DFT results

(10-10) facet of LaCl3, top La atom (originally bonded to 8 Cl) carrying 1 hfac (the surface has 1 Cl fewer), 1.96 nm² surface cell
functional: r2SCAN+rVV10
Bader charge of the La atom: 2.18 e
total Bader charge of the ligands: -0.76 e
outward displacement of the La atom: 0.05 Å
length of the La atom's shortest bond to the surface: 2.90 Å
number of the La atom's remaining bonds to the surface: 7